Calculated properties

clean Ru(0001) surface, reaction Hf(MeCp)2Me2 → Hf(MeCp)2Me* + Me* (Hf(MeCp)2Me2 = dimethylbis(methylcyclopentadienyl)hafnium), 1.57 nm² supercell, gas pressure 10 Pa by transition-state theory on r2SCAN+rVV10 (remark: this method missed its lab check on sticking probabilities; a higher saddle may lie on the way; a lower path may exist; the adsorbed molecule has a nearly broken bond; with estimated vibrations) → log10 of the frequency factor for reaction of the adsorbed molecule in s⁻¹ at 250 °C 14.0, log10 of the rate constant from the adsorbed state in s⁻¹ at 250 °C 10.0